DFT results

Crystal  Space group  Case  Theory  Remark  Result
La2CAt2  P-3m1  -  r²SCAN+D3(BJ)  -  formation enthalpy -1.13 eV per atom
monoclinic C$_{18}$H$_{8}$N$_{4}$O$_{2}$  C2/m  +2% [100] uniaxial strain, lateral dimensions fixed  r²SCAN+D3(BJ)  -  average nearest-neighbour interatomic distance 1.201 angstrom; shortest center-to-vertex distance in the N coordination polyhedron 1.310 angstrom; longest N–neighbour distance in the first coordination sphere 1.359 angstrom
NiAuIn4  P4/mmm  -  GGA-PBEsol  -  near-Fermi-level density of states (DOS, window half-width ≈ 0.2 eV) 0.359 states/eV per atom
monoclinic La$_{2}$Mo$_{2}$C$_{3}$  C2/m  using the Y$_{2}$Mo$_{2}$C$_{3}$ cell parameters  BEEF-vdW  -  computed band-gap energy 0.00 eV
orthorhombic ordered In$_{0.2}$Ga$_{0.8}$P$_{0.4}$As$_{0.6}$  Imm2  -  HSE  -  computed band-gap energy 1.35 eV
trigonal TiTaGaC  P$\bar{3}$m1  -  PET-MAD-S 1.6 (machine-learned potential)  without LO-TO splitting  highest Γ-point phonon frequency 623 cm-1
monoclinic V$_{2}$InO$_{6}$  C2/m  biaxially strained by +0.75% in the (001) plane  GGA-PBEsol  -  volume per atom 11.4 A^3/atom
orthorhombic Pu  Fddd  -  DFT-LDA  -  near-Fermi-level density of states (DOS, window half-width ≈ 0.2 eV) 2.083 states/eV per atom; average band velocity magnitude at E$_{F}$ 2.486 10⁵ m/s
trigonal MgZn$_{2}$F$_{6}$  P$\bar{3}$1m  -  GGA-PBEsol  -  formation enthalpy -2.67 eV per atom
monoclinic ZnSb$_{2}$SeSCl$_{2}$  Cm  -  GGA-PBEsol  -  v$_{L}$ (polycrystal) 3.159 km s⁻¹; shear sound speed (polycrystalline) 1.870 km s⁻¹; θ$_{D}$ from the mean sound velocity 209.9 K
orthorhombic MnAu$_{5}$  Amm2  -  PET-OMat-S (machine-learned potential)  not the ground state  formation enthalpy -0.03 eV per atom
tetragonal Ta$_{2}$Pt  I4/mmm  -  revTPSS  -  formation enthalpy -0.42 eV per atom